First-principles data

Calculations on CaO2H2 (0001) on a GaGeTe (0001) substrate with r²SCAN+rVV10 with HSE06 band edges yield a valence offset (film less substrate) of -1.38 eV and a conduction offset (film less substrate) of 3.96 eV. With r²SCAN+rVV10 with HSE06 band edges, we obtain for Na3P (0001) on a hexagonal BN (0001) substrate a valence offset (film less substrate) of 3.81 eV and a conduction offset (film less substrate) of -0.545 eV. Calculations on Fm-3m AgBr(100) on F-43m TiNiSn(100) with r²SCAN+rVV10 with HSE06 band edges yield a valence offset (film less substrate) of -1.49 eV and a conduction offset (film less substrate) of -0.139 eV. Calculations on F-43m BN(110) on Fd-3m La2Zr2O7(110) with r²SCAN+rVV10 with HSE06 band edges yield a valence offset (film less substrate) of 0.592 eV and a conduction offset (film less substrate) of 0.838 eV.